[BEEF-vdW] NiCu8Al3 (C2), Li substituting for Cu (site 5 of 5), 1 in 32 (remark: doubtful: it includes the strain energy of another functional's geometry): ΔE_sub = -0.08 eV
[LDA] orthorhombic ordered In₀.₅Al₀.₅P₀.₅As₀.₅ (#24), neutral F interstitial defect, 32-atom supercell, referenced to the pure elements (remark: doubtful: it includes the strain energy of another functional's geometry): ΔE_f = -2.50 eV
[HSE06] tetragonal SrAuAs (#109), (100) surface, 8.8 Å thick: calculated electronic band gap = 0.00 eV
[HISS+SOC] trigonal TiSnPtSe₆ (#149): calculated electronic band gap = 0.96 eV
[HSE06] tetragonal AgTaO₃, (101) surface, 6.4 Å thick: conduction band minimum below the vacuum level = 3.35 eV
[HSE12] tetragonal Zr₂TaAu₂ (#139): calculated electronic band gap = 0.00 eV
[PET-MAD-S 1.6 (machine-learned potential)] Ag3Cd2HgP3S12 (C2): bulk modulus = 33 GPa
[HSE06] Rb2Pt3S4 (Fmmm), Bi substituting for S, 1 in 16: calculated largest energy gap near the Fermi level = 1.359 eV, calculated HOMO-LUMO energy gap ΔE_HL = 0.728 eV, total magnetization of the cell = 1 Bohr magnetons, maximum spin magnetic moment on a single atom = 0.137 Bohr magnetons
[r2SCAN+rVV10] monoclinic CuMnBiSe₃ (#11) (remark: not the ground state; doubtful: it includes the strain energy of another functional's geometry): formation enthalpy = -0.47 eV atom⁻¹
[HSE06] WTi₂O₆, film with its surfaces parallel to the (101̄0) planes, approximately 13 Å thick, indexed in the ordered unit cell, with V on the outermost Ti sites: density of states N(E) averaged over approximately E_F ± 0.2 eV = 0.118 states/eV per atom, spin polarization near E_F = 99.80 %, maximum spin magnetic moment on a single atom = 1.750 Bohr magnetons
[HISS] rhombohedral CaAgF₃ (#161), (112̄0) surface, 8.9 Å thick: calculated electronic band gap = 5.09 eV
[r²SCAN] Th2Pd2In (P4/mbm), Mg substituting for In, 1 in 6: density of states N(E) averaged over approximately E_F ± 0.4 eV = 0.682 states/eV per atom
[r2SCAN+SOC] orthorhombic HfTi₂N (#65), (100) surface, 11.4 Å thick: density of states N(E) averaged over approximately E_F ± 0.2 eV = 0.667 states/eV per atom
[HSE06] hexagonal YZnSn (#194), Ca replacing Y (next to 6 Zn), 1 of 12 replaced: density of states N(E) averaged over approximately E_F ± 0.4 eV = 0.122 states/eV per atom
[HSE12s] GaAsO4 (C2221): calculated minimum direct band gap = 5.877 eV
[PBEsol] GaAlNP (Cm), S substituting for P (site 2 of 3), 1 in 9: ΔE_sub = -0.54 eV
[TASK] SnPtO4 (I41md), Fe substituting for Pt, 25% Fe (remark: doubtful: the moment doesn't fit the electron count, so bands are partly filled on this k-mesh): total magnetization of the cell = 4.686 Bohr magnetons, maximum spin magnetic moment on a single atom = 4.134 Bohr magnetons
[optB88-vdW] double perovskite Sr₂AlTaO₆, Ca replacing Sr, 1 of 8 replaced: calculated largest energy gap near the Fermi level = 3.634 eV, calculated HOMO-LUMO energy gap ΔE_HL = 3.634 eV
[r²SCAN] Y2PtNiC (P4/mmm), Au substituting for Ni, 1 in 6: ΔE_sub = 0.93 eV
[MACE-MPA-0 (machine-learned potential)] orthorhombic BaTiO₃ (#20), Mg replacing Ba (site 1 of 2), 1 of 6 replaced: ΔE_sub = 1.93 eV
[PBEsol+DMFT] trigonal RbScFeCl₆ (#149): max. long-lived d moment (PM state) = 3.873 Bohr magnetons, instantaneous d-shell moment (maximum over sites) = 3.890 Bohr magnetons
[HSE06] chalcopyrite-type ZnGeP₂, Si replacing P, 1 of 16 replaced (remark: doubtful: the moment doesn't fit the electron count, so bands are partly filled on this k-mesh): calculated largest energy gap near the Fermi level = 1.169 eV, calculated HOMO-LUMO energy gap ΔE_HL = 0.000 eV, total magnetization of the cell = 0.750 Bohr magnetons, maximum spin magnetic moment on a single atom = 0.137 Bohr magnetons [experiment: undoped ZnGeP2 (chalcopyrite, I-42d): band gap 2.2 eV (0 K, direct)]
[PBEsol] cubic Au₄GeSb₃ (#221), neutral Au monovacancy (next to 6 Sb), 32-atom supercell, referenced to the pure elements (remark: doubtful): ΔE_f = 0.54 eV
[TM] rhombohedral TlAsTe₂ (#160), neutral As antisite on the Te site (site 2 of 2), 28-atom supercell, referenced to the pure elements (remark: doubtful: it includes the strain energy of another functional's geometry): ΔE_f = 0.81 eV